Computed values

* free-standing (001) slab of antipolar orthorhombic (Pbca) Hf$_{0.5}$Zr$_{0.5}$O$_2$ with 6 cation layers, indexed on a 10.0 × 5.2 × 5.1 Å cell, Hf and Zr in alternate planes, in-plane lattice relaxed, with areas as cut, bare: r2SCAN+rVV10 (remark: not checked against measurements) lower principal in-plane strain from the bulk's lattice (positive if tensile) -0.50 %, higher principal in-plane strain from the bulk's lattice (positive if tensile) -0.17 %, energy gained by relaxing the in-plane lattice 1.0 meV per cation
* free-standing (111) slab of polar orthorhombic (Pca21) ZrO$_2$ with 2 cation layers, polar c axis, in-plane lattice parameters relaxed, as-cut surface areas, clean surfaces, faces labeled by the as-cut polarization: r2SCAN+rVV10 (remark: not checked against measurements; the film left that phase as it relaxed, and what it became depends on the search) lower principal in-plane strain from the bulk's lattice (positive if tensile) -8.07 %, higher principal in-plane strain from the bulk's lattice (positive if tensile) -5.66 %, energy gained by relaxing the in-plane lattice 263.0 meV per cation
* a free-standing (111) film of 5 cation layers cut from polar orthorhombic (Pca21) HfO2, polar axis c, in-plane lattice relaxed, with areas as cut, bare: r2SCAN+rVV10 (remark: not checked against measurements) lower principal in-plane strain from the bulk's lattice (positive if tensile) -1.27 %, higher principal in-plane strain from the bulk's lattice (positive if tensile) -0.99 %